First-principles data

With r2SCAN+rVV10, we obtain for SiH2(NMe2)2 adsorbed on bare Rh(111) (coverage 1.01 per nm², intact) (remark: at best metastable, as a reacted form is lower in r2SCAN+rVV10) a shortest bond from adsorbate H to surface Rh of 2.06 angstrom, a largest Δd(C-H) on adsorption of 0.035 angstrom, a largest Δd(Si-N) on adsorption of 0.019 angstrom and a largest Δd(C-N) on adsorption of -0.014 angstrom.